Simulation summary

Crystal & Symmetry & Method & Bulk modulus B$_0$ [GPa] \\
\hline
Cd$_2$Hg$_2$S$_5$Zn & Imm2 & Stillinger-Weber (force field) & 69 \\